Simulation summary

| Crystal | Symmetry | System | experimental value | Functional | Remark | Electron effective mass [m_e] |
|---|---|---|---|---|---|---|
| rock-salt CaO | Fm-3m | - | CaO (phase not stated): electron mass = 0.5 m_e (700 K, Hall mobility) | r2SCAN, without spin-orbit coupling, over all directions | - | 0.57 |
| La3YO6 | R-3, no. 148 | - | - | r2SCAN, without spin-orbit coupling, over all directions | - | 0.63 |
| zinc blende ZnS | F-43m, no. 216 | - | electron mass = 0.3 m_e (zincblende, 298 K) | r2SCAN+rVV10, without spin-orbit coupling, over all directions | - | 0.20 |
| MgHgS2 | P-4m2 | - | - | r2SCAN, without spin-orbit coupling, over all directions | - | 0.20 |
| HfGeO4 | I4_1/a, no. 88 | - | - | r2SCAN, without spin-orbit coupling, over all directions | - | 0.89 |
| Ca2PbO4 | Pbam, no. 55 | - | - | r2SCAN | - | 0.41 |
| Ba3Hf2O7 | I4/mmm, no. 139 | - | - | HSE06 with spin-orbit coupling where it matters, over all directions | - | 0.62 |
| NbO2F | Cc, no. 9 | - | - | r2SCAN+rVV10, without spin-orbit coupling, over all directions | - | 0.89 |
| In2MoO6 | P4_2/mnm, no. 136 | - | - | HSE06 with spin-orbit coupling where it matters, over all directions | - | 0.67 |
| Ba6Ga2O8(O2) | I4/m, no. 87 | carriers: electrons | - | HSE06 with spin-orbit coupling where it matters, over all directions | - | 1.41 |
| SrAl2S4 | Cccm | - | - | r2SCAN, without spin-orbit coupling, over all directions | - | 0.70 |
| CdAl4O7 | C2/c, no. 15 | - | - | r2SCAN | - | 0.43 |
| Ba3Y2O6 | I4/mmm, no. 139 | carriers: electrons | - | HSE06 with spin-orbit coupling where it matters, over all directions | - | 1.28 |
| rock salt BaO | Fm-3m, no. 225 | - | BaO (phase not stated): electron mass = 0.59 m_e (600 K, Hall mobility) | HSE06 with spin-orbit coupling where it matters, over all directions | - | 0.50 |
| MgHgSe2 | P-4m2 | - | - | r2SCAN+rVV10, without spin-orbit coupling, over all directions | - | 0.13 |
| BaSi2O5 | Cmce | - | - | HSE06 with spin-orbit coupling where it matters, over all directions | - | 0.45 |
| ZnAlBS4 | I-4 | - | - | r2SCAN, without spin-orbit coupling, over all directions | - | 0.52 |
| Ca2V2O7 | P-1, no. 2 | - | - | HSE06 with spin-orbit coupling where it matters, over all directions | or more | 50.00 |
| mullite-type Bi2Al4O9 | - | - | - | HSE06 with spin-orbit coupling where it matters, over all directions | - | 0.66 |
| SnGe3O8 | Immm | - | - | HSE06 with spin-orbit coupling where it matters, over all directions | - | 0.26 |
| Ni5ZrO4(BO3)2 | Pnma, no. 62 | - | - | r2SCAN+U, over all directions | - | 8.19 |
| BiNb3O9 | P2_1/m, no. 11 | carriers: electrons | - | HSE06 with spin-orbit coupling where it matters, over all directions | - | 1.09 |
| palmierite-type Ba3V2O8 | - | - | - | r2SCAN, without spin-orbit coupling, over all directions | - | 2.63 |
| Ba3Sn2O7 | I4/mmm | - | - | r2SCAN, without spin-orbit coupling, over all directions | - | 0.39 |
| BaY2S4 | Pnma, no. 62 | - | - | r2SCAN, without spin-orbit coupling, over all directions | - | 0.55 |
| GaTaO3 | C2/m, no. 12 | - | - | r2SCAN | - | 1.18 |
| AgAlTe2 | I-42d, no. 122 | - | - | r2SCAN+rVV10, without spin-orbit coupling, over all directions | - | 0.15 |
| orthorhombic SrSnO3 | Pnma, no. 62 | - | - | HSE06 with spin-orbit coupling where it matters, over all directions | - | 0.34 |
| β-Al2TiO5 | Cmcm, no. 63 | - | - | HSE06 with spin-orbit coupling where it matters, over all directions | - | 2.78 |
| BaNb2O6 | Pbam, no. 55 | - | - | HSE06 with spin-orbit coupling where it matters, over all directions | - | 1.16 |
| ordered Sc0.5Al0.5N | Pmc2_1, no. 26 | - | - | HSE06 with spin-orbit coupling where it matters, over all directions | - | 0.85 |
| Bi2WO6 | C2/m | - | - | r2SCAN, without spin-orbit coupling, over all directions | - | 2.19 |